DFT results

We ran DFT (r2SCAN) on an N DB (two Si backbonds) + H near the Si4O5N2/Si(001) interface (4.5 Å into the amorphous Si4O5N2 from interface 2) (remark: one site in one model; a lower structure may be missing; not checked against measurements) and found that its binding energy (positive if bound) relative to interstitial H 4.3 Å into the amorphous Si4O5N2 (Fermi level at the VBM of Si) is 3.05 eV, its binding energy (positive if bound) relative to interstitial H 4.3 Å into the amorphous Si4O5N2 (Fermi level at mid-gap of Si) is 2.85 eV and its binding energy (positive if bound) relative to interstitial H 4.3 Å into the amorphous Si4O5N2 (Fermi level at the CBM of Si) is 2.09 eV.